First-principles data

1. first saddle point along the Si–O bond-breaking path for Si(OSiH3)3-OH (SiO2 cluster model) + F⁻ in water, 3 further explicit waters, etchant at 1 mol/L, associative path; at this point: Si-F forms: ωB97M-V/SMD//B3LYP-D4 Si-O Wiberg bond order (bond to the leaving group) 0.78, intrinsic atomic orbital charge on the central Si 1.90 e, intrinsic atomic orbital charge on the leaving O -0.91 e, Si-F Wiberg bond order (forming bond) 0.18
2. intermediate in the aqueous cleavage of the Si-O bond of Si(OH)2(O⁻)-OSiH3 (a cluster model of SiO2 in an alkali) by H3PO4, 3 further explicit waters, etchant at 1 mol/L, associative path; at this point: adduct: ωB97M-V/SMD//B3LYP-D4 Si-O Wiberg bond order (bond to the leaving group) 0.57, intrinsic atomic orbital charge on the central Si 1.86 e, intrinsic atomic orbital charge on the leaving O -1.05 e
3. the second intermediate in the aqueous cleavage of the Si-O bond of SiF3-OSi(OH)3 (a cluster model of SiO2) by OH⁻ with N(CH3)4⁺, 3 further explicit waters, etchant at 1 mol/L, its parts already together, associative path; at this point: adduct: ωB97M-V/SMD//B3LYP-D4 Si-O Wiberg bond order (bond to the leaving group) 0.58, intrinsic atomic orbital charge on the central Si 1.94 e, intrinsic atomic orbital charge on the leaving O -1.04 e
4. second intermediate in the aqueous cleavage of the Si-O bond of Si(OH)3-OSi(OH)3 (a cluster model of SiO2) by water, 2 further explicit waters, in pure water, associative path; at this point: adduct: ωB97M-V/SMD//B3LYP-D4 Si-O Wiberg bond order (bond to the leaving group) 0.53, intrinsic atomic orbital charge on the central Si 1.87 e, intrinsic atomic orbital charge on the leaving O -1.04 e